Calculated properties

a NbSe3(001) contact on Gd2Ti2O7(110) was studied in r²SCAN+rVV10 with HSE06 band edges (remark: this method failed a lab check: a barrier's change between two metals on one substrate; 4f levels left out), where its n-SBH equals 0.477 eV and its p-SBH equals 4.01 eV.
Within r²SCAN+rVV10 with HSE06 band edges, Im-3m Li(100) on P6322 CaTa4O11(11-22) (remark: this method failed a lab check: a barrier's change between two metals on one substrate) is found to have an n-SBH of 0.575 eV and a p-SBH of 4.38 eV.
Within r²SCAN+rVV10 with HSE06 band edges, a Ta5Si3(110) contact on RbPrSe2(10-11) (remark: this method failed a lab check: a barrier's change between two metals on one substrate; 4f levels left out) is found to have an n-SBH of 0.237 eV and a p-SBH of 2.28 eV.
Within r²SCAN+rVV10 with HSE06 band edges, P-3m1 Ag2F(10-10) on P31c Si3N4(10-10) (remark: this method failed a lab check: a barrier's change between two metals on one substrate) is found to have an n-SBH of 4.46 eV and a p-SBH of 1.69 eV.
the RhSi–BeTe(110) interface was studied in r²SCAN with HSE06 band edges (remark: this method failed a lab check: a barrier's change between two contacts on one III–V crystal; this method failed a lab check: a barrier's change between two nitrides or other such compounds on Si or Ge), where its n-SBH equals 1.85 eV and its p-SBH equals 0.555 eV.
Within r²SCAN+rVV10 with HSE06 band edges, Fm-3m Au(110) on F-43m SiGe(110) (remark: this method failed a lab check: a barrier's change between two metals on one substrate) is found to have an n-SBH of 0.762 eV and a p-SBH of 0.246 eV.
P6/mmm HfB2(0001) on P-3m1 BaMg2Sb2(0001) was studied in r²SCAN+rVV10 with HSE06 band edges (remark: this method failed a lab check: a barrier's change between two metals on one substrate), where its n-SBH equals 0.0140 eV and its p-SBH equals 1.15 eV.
an Au(111) contact on CuAlSe2(101), fit 3 was studied in r²SCAN+rVV10 with HSE06 band edges (remark: this method failed a lab check: a barrier's change between two metals on one substrate), where its n-SBH equals 1.28 eV and its p-SBH equals 1.03 eV.
amorphous Zr0.9Ta0.1O2.05/GaN was studied in r²SCAN with hybrid band edges (remark: a learned potential made the glass; this method failed a lab check: barrier for electrons), where its conduction-band offset (Zr0.9Ta0.1O2.05 minus GaN) equals 1.28 eV.
a CrSb(10-10) contact on V2MoO8(010) was studied in r²SCAN+rVV10 with HSE06 band edges (remark: this method failed a lab check: a barrier's change between two metals on one substrate), where its n-SBH equals 0.0109 eV and its p-SBH equals 1.94 eV.
P63/mmc Zr(10-11) on P21212 As2SO6(001) was studied in r²SCAN+rVV10 with HSE06 band edges (remark: this method failed a lab check: a barrier's change between two metals on one substrate), where its n-SBH equals 1.94 eV and its p-SBH equals 3.78 eV.
an AuZn(110) contact on InS(010), fit 3 was studied in r²SCAN+rVV10 with HSE06 band edges (remark: this method failed a lab check: a barrier's change between two metals on one substrate), where its n-SBH equals 1.16 eV and its p-SBH equals 0.731 eV.
Within r²SCAN+rVV10 with HSE06 band edges, a VH2(111) contact on Cu2HgSiTe4(001) (remark: this method failed a lab check: a barrier's change between two metals on one substrate) is found to have an n-SBH of 0.237 eV and a p-SBH of 0.457 eV.
Within r²SCAN+rVV10 with HSE06 band edges, Fm-3m Al(110) on P63/mmc CaIn2P2(0001), fit 2 (remark: this method failed a lab check: a barrier's change between two metals on one substrate) is found to have an n-SBH of 1.09 eV and a p-SBH of 0.0504 eV.
the Rh2Ge–InAlP2(110) interface was studied in r²SCAN with HSE06 band edges (remark: this method failed a lab check: a barrier's change between two contacts on one III–V crystal; this method failed a lab check: a barrier's change between two nitrides or other such compounds on Si or Ge), where its n-SBH equals 1.19 eV and its p-SBH equals 1.04 eV.
the Hf–AlGaAs2(001) interface was studied in r²SCAN with HSE06 band edges (remark: this method failed a lab check: a barrier's change between two contacts on one III–V crystal; this method failed a lab check: a barrier's change between two nitrides or other such compounds on Si or Ge), where its n-SBH equals 0.677 eV and its p-SBH equals 1.06 eV.